{"compound": "gaseous RuO(OH)⁻", "system": "singlet, anion of: hydroxooxoruthenium", "method": "ωB97X-D3(BJ)", "remark": "a ground state's spin is unsure", "q_Hirshfeld(Ru) [e]": -0.20, "Hirshfeld charge on the terminal O atom bonded to the central Ru [e]": -0.47, "Hirshfeld charge of the hydroxo ligand [e]": -0.34}